hexagonal AlVN₂H (space group P6̄m2, no. 187), (0001) in-plane biaxial strain of +2% by PET-OMat-S (machine-learned potential) -> ΔE vs. the undeformed cell 9.087 meV atom⁻¹, half-trace of the in-plane stress tensor (compression negative) 7.965 GPa
tetragonal MgNd (space group P4/mmm, no. 123), (001) in-plane biaxial strain of +1% by PET-OMat-S (machine-learned potential) -> ΔE vs. the undeformed cell 0.621 meV atom⁻¹, half-trace of the in-plane stress tensor (compression negative) 0.344 GPa
monoclinic AlB₅N₆ (space group Cm, no. 8), ε_biax = -3.6% in the (100) plane, all other strains zero by PET-MAD-S 1.6 (machine-learned potential) -> ΔE vs. the undeformed cell 47.48 meV atom⁻¹, half-trace of the in-plane stress tensor (compression negative) -34.36 GPa
rhombohedral Pb₃CdSSe₃ (space group R3m, no. 160), (0001) in-plane biaxial strain of -2% by PET-OMAD-S (machine-learned potential) -> ΔE vs. the undeformed cell 4.085 meV atom⁻¹, half-trace of the in-plane stress tensor (compression negative) -1.277 GPa
monoclinic Pt₆STe₅ (space group Cm, no. 8), strained +1.8% in shear between [100] and [010] by PET-OMat-S (machine-learned potential) -> ΔE vs. the undeformed cell 0.712 meV atom⁻¹, stress in shear 0.566 GPa
hexagonal IrCu (space group P6̄m2, no. 187), -0.75% uniaxial strain parallel to [11̄00] by PET-MAD-S 1.6 (machine-learned potential) -> ΔE vs. the undeformed cell 0.745 meV atom⁻¹, longitudinal stress in uniaxial tension (+) or compression (−) -2.463 GPa
RuCuAl4 (space group P4/nmm), -1% biaxial strain in the (001) plane by PET-OMat-S (machine-learned potential) -> ΔE vs. the undeformed cell 1.204 meV atom⁻¹, half-trace of the in-plane stress tensor (compression negative) -1.148 GPa
tetragonal InGa₆AlN₈ (space group P4̄2m, no. 111), (001) in-plane biaxial strain of -1.2% by GFN1-xTB (tight binding) -> ΔE vs. the undeformed cell 1.661 meV atom⁻¹, half-trace of the in-plane stress tensor (compression negative) -1.695 GPa